Computed values

At the HSE06 on r2SCAN geometries level, an O atom (neighbours Zn at 1.96 Å (which has 4 O), In at 2.15 Å (5 O), In at 2.16 Å (5 O), Zn at 2.36 Å (6 O); H at 2.26 Å; 2.26 Å from the defect) at interstitial H (charge 0; as H on metal; nearest metals Zn at 1.7 Å, Zn at 1.8 Å, In at 2.4 Å, Zn at 2.5 Å and In at 3.2 Å) in am-InGaZnO₄ (remark: a learned potential made the glass; this form is never the stable one in HSE06) shows a s-like net spin within the atom's PAW radius of 0.005 electrons and a l = 1 projected spin population in the atom's PAW augmentation sphere of 0.170 electrons.